Calculated properties

1. Ti-Ga-In compound Ti4GaIn (P-6m2, hexagonal): HSE06 V/N 17.1 Å³/atom